Computed values

| formula | system | method | remark | ¹¹⁵In nuclear quadrupole coupling constant (C_Q) [MHz] |
|---|---|---|---|---|
| amorphous InGaZnO4 (cooled at 270 K/ps) | In atom (bonded to 5 O and 1 H; to 6 O without the defect; 1.93 Å from the defect) at an O vacancy holding two H (charge +2; as one H on metal and a hydroxyl; the missing O was bonded to 2 In and 2 Ga; nearest metals Ga at 1.8 Å, In at 2.0 Å, Ga at 2.4 Å, In at 2.6 Å and In at 3.7 Å) | HSE06 on r2SCAN geometries | such values missed their lab check, which had only other elements; a learned potential made the glass | -147 |